crystal	space group	functional	remark	magnetization M [Bohr magnetons per atom]	experiment
ilmenite-type ZnGeO3	R-3	DFT-r2SCAN	-	0.00	-
Nb	Pnma	DFT-r2SCAN	-	0.00	-
Ge1 Pt6 Re1	Fm-3m	DFT-r2SCAN	-	0.00	-
Hg4Te3S	P-4m2	r²SCAN+rVV10	-	0.00	-
Ga9Sb2IO20F4	C2/m	optB86b-vdW	-	0.00	-
Tl2CuTaTe4	C2/c	r²SCAN+rVV10	-	0.00	-
Al3 As1 Br2 Li3 Sb1 Te2	Pmm2	r²SCAN+rVV10	-	0.00	-
Na2Mg2Zr8In3N4	P3m1	DFT-r2SCAN	-	0.00	-
Mn2 O4 Se1 Sr2	Pnma	DFT-r2SCAN	-	0.00	-
O3 Te1	Fd-3m	DFT-r2SCAN	-	0.00	-
Be1 Cu1 P1	P4/nmm	DFT-r2SCAN	-	0.00	-
Ge6 Si1 Ta10	P-31m	DFT-r2SCAN	-	0.00	-
LiGaO2	Fd-3m	DFT-r2SCAN	-	0.00	-
Au2 Bi2 In1	P63/mmc	r²SCAN+rVV10	-	0.00	-
N1 Pt2 Zr2	P-3m1	DFT-r2SCAN	-	0.00	-
In1 Ni1 Sn1	F-43m	DFT-r2SCAN	-	0.00	-
N4 W2 Zn1	Pmn21	DFT-r2SCAN	-	0.00	-
Al1 Cu1 N4 Si2	I-4	r²SCAN+rVV10	-	0.00	-
CoPd5Te4	C2	DFT-PBEsol	-	0.00	-
Al1 O12 Ti3 Y1 Zn3	R-3	DFT-r2SCAN	-	0.00	-
ZnO	I-43m	DFT-HSE06	-	0.00	ZnO (P63mc): saturation moment per atom 0.0045 μB (298 K, defect-induced, 480 nm sputtered oxygen-tuned film; thicker films diamagnetic, SQUID magnetometry)
CsSmS2	P63/mmc	r²SCAN+rVV10	4f moments left out	0.00	-
He1 O16 Ti8	Cm	DFT-r2SCAN	-	0.00	-
Al1 Ca1 O6 Si1 Y1	Pc	DFT-r2SCAN	-	0.00	-